| compound | theory | remark | hopping rate per path in the second easiest direction at 25 °C [s⁻¹] | hopping rate per path in the second easiest direction at 100 °C [s⁻¹] | hopping rate per path in the second easiest direction at 250 °C [s⁻¹] | hopping rate per path in the second easiest direction at 400 °C [s⁻¹] |
|---|---|---|---|---|---|---|
| a single F adatom on bare GaAs(110) | transition-state theory on HSE06//r2SCAN+rVV10 with r2SCAN+rVV10's prefactor | the same calculation in r2SCAN+rVV10 missed its lab check on barriers | 2.8e-14 | 5.8e-09 | 0.0068 | 16 |
| single F adatom on bare rutile TiO2(110) | transition-state theory on rev-vdW-DF2 with r2SCAN+rVV10's prefactor | the same calculation in r2SCAN+rVV10 missed its lab check on barriers; it may desorb before it hops; depends on the slab's thickness | 1.2e-39 | 3e-29 | 2.1e-17 | 7.5e-11 |
| one adsorbed F atom on the bare (110) surface of NiAl | transition-state theory on rev-vdW-DF2 with r2SCAN+rVV10's prefactor | the same calculation in r2SCAN+rVV10 missed its lab check on barriers | 3.4e-05 | 0.079 | 550 | 76000 |
| a single B adatom on W(100) | transition-state theory on r2SCAN+rVV10 | this method missed its lab check on barriers; the slab's magnetism may be an artefact; the prefactor is assumed, and may be tenfold off | 1.5e-25 | 6.7e-18 | 3.4e-09 | 0.00023 |
| single S atom adsorbed on Ru(10-10) | transition-state theory on PBEsol | the same calculation in r2SCAN+rVV10 missed its lab check on barriers | 0.34 | 150 | 150000 | 6.7e+06 |
| isolated Ni adatom on Cu(110) under 1.5% biaxial tensile strain | transition-state theory on RPBE with r2SCAN+rVV10's prefactor | not checked against measurements; the adatom is metastable, as it's lower once it enters or rearranges the surface | 1.1e-11 | 6e-07 | 0.15 | 140 |
| a single Pb adatom on bare AlN(10-10) | transition-state theory on rev-vdW-DF2 with r2SCAN+rVV10's prefactor | the same calculation in r2SCAN+rVV10 missed its lab check on barriers; assumes that the spin changes freely along the path | 5.5e-09 | 8.9e-05 | 5.6 | 2600 |
| individual In adatom on a bare (-111)-oriented monoclinic ZrO2 substrate | transition-state theory on PBEsol with r2SCAN+rVV10's prefactor | the same calculation in r2SCAN+rVV10 missed its lab check on barriers | 34000 | 1.4e+06 | 9.9e+07 | 1e+09 |
| single Fe atom adsorbed on Rh(110) | transition-state theory on r2SCAN+rVV10 with PBEsol's prefactor | this method missed its lab check on barriers; the slab's magnetism may be an artefact | 1.4e-14 | 2.7e-09 | 0.0028 | 6.2 |